Simulation summary

Formula & Symmetry & System & Method & Remark & Electron affinity [eV] \\
\hline
TlCdSbCl$_6$(11$\bar{2}$0) surface & P312 & 13.7 Å film & DFT (r2SCAN) & - & 3.28 \\
InAl$_4$P$_3$Sb$_2$(11$\bar{2}$0) surface & R3m & 4.1 Å film & sX-LDA & - & 3.79 \\
Ag3PTe4 & Pmn21 & (100) surface, 8.6 Å film & DFT (r2SCAN) & - & 3.59 \\
Lu$_2$S$_2$Te(010) surface & Immm & 7.8 Å film & DFT (r2SCAN) & - & 3.37 \\
CrPS$_3$Te & - & Zn replacing Cr in a sheet, 1 in 6 & hybrid DFT (HSE06) & - & 5.96 \\
β-NaFeO2-type lithium indium disulfide(100) surface & - & 10.3 Å film & MVS & - & 3.68 \\
Sc2Te3 & P21/m & (010) surface, 10.1 Å film & DFT (LDA) & - & 4.76 \\
TiSnS$_2$Se$_2$(110) surface & Imm2 & 10.2 Å film & DFT (r2SCAN) & - & 5.38 \\
MgCdHgTe3 & Cm & (010) surface, 9.2 Å film & hybrid DFT (HSE06) & - & 3.65 \\
Mo2S3Te & C2/m & sheet, 1 layer & DFT (LDA) & doubtful & 3.73 \\
Cs2CdGeTe4 & I-42m & (100) surface, 9.0 Å film & hybrid DFT (HSE06) & - & 3.53 \\
Cu$_2$SnBr$_6$ & - & neutral Br-site vacancy in a sheet, 36-atom cell & HISS & - & 5.60 \\
BeTl$_2$SiTe$_4$(100) surface & I$\bar{4}$2m & 4.2 Å film & DFT (LDA) & - & 4.76 \\
As2O3 & - & Si substituting for As (site 2 of 2) in a sheet, 1 in 8 & HISS & doubtful & 2.33 \\
SnSi$_4$C$_2$Ge$_3$(100) surface & Imm2 & 7.0 Å film & DFT (PBEsol) & - & 4.42 \\
MoSSe & R3m & isolated sheet, 4 layers & optB88-vdW & doubtful & 3.99 \\
K$_2$NaNbO$_4$(100) surface & I$\bar{4}$ & 14.3 Å film & vdW-DF2 & - & 2.53 \\
At$_2$Br & - & I replacing Br in a sheet, 1 in 12 & hybrid DFT (HSE06) & doubtful: it relaxed to a cell whose proportions differ from the given one's by over 8% & 4.41 \\
Hg$_2$Zn$_3$Se$_2$Te$_3$(11$\bar{2}$0) surface & R3m & 8.6 Å film & HISS & - & 3.97 \\
MgYAlGe$_2$(11$\bar{2}$0) surface & P3m1 & 6.4 Å film & DFT (r2SCAN) & - & 4.23 \\
Ca$_4$InSb(101) surface & P4/mmm & 4.3 Å film & DFT (PBEsol) & - & 2.31 \\
YCuS2 & P3m1 & (11-20) surface, 5.8 Å film & DFT (r2SCAN) & - & 3.08 \\
silver(I) permanganate(010) surface & P2$_1$/c & 4.2 Å film & r²SCAN+rVV10 & - & 5.51 \\
CaLaAsSe & R3m & (11-20) surface, 8.6 Å film & DFT (PBEsol) & - & 3.05 \\